β-LiAl (Fd-3m) / r²SCAN / density of states within about 0.2 eV of the Fermi level 0.130 states/eV per atom
WMoCo2Al4 (Pmm2), +1% biaxial strain in the (001) plane / vdW-DF-cx (remark: not the ground state) / density of states within about 0.2 eV of the Fermi level 0.868 states/eV per atom / spin polarisation near the Fermi level 4.47 % / largest spin moment on one atom 0.680 μB
C54 TiGe2 (Fddd), -2.25% biaxial strain in the (001) plane / LDA / density of states within about 0.2 eV of the Fermi level 0.381 states/eV per atom
trigonal ZrRuN2 (#164) / PBE / density of states within about 0.2 eV of the Fermi level 0.699 states/eV per atom / mean Fermi velocity 2.199 10⁵ m/s
orthorhombic Ag2YTe2F (#65), on the lattice of Na2YTe2F / PBE / density of states within about 0.2 eV of the Fermi level 0.167 states/eV per atom
ScGe (Cmcm) / r²SCAN / density of states within about 0.2 eV of the Fermi level 0.470 states/eV per atom / mean Fermi velocity 4.742 10⁵ m/s
orthorhombic Hf2Zr2CN3 (#44) / PBE / density of states within about 0.2 eV of the Fermi level 0.268 states/eV per atom
antiperovskite La3InO (#221) / PBEsol / density of states within about 0.2 eV of the Fermi level 0.605 states/eV per atom / shear modulus (Hill average) 40.33 GPa / Young's modulus (Hill average) 102.2 GPa / elastic constant C11 134.8 GPa / elastic constant C12 42.56 GPa / elastic constant C44 36.88 GPa